formula	space group	case	method	HSE06 adsorption energy of Cl [eV]
Ti3Ni4Sb4	I-42m	(102) slab	the study of adsorption in HSE06 (starting from r2SCAN's structures)	-2.50
Ti3SiC2	P6_3/mmc	(10-10) slab	the study of adsorption in HSE06 (starting from r2SCAN's structures)	-1.886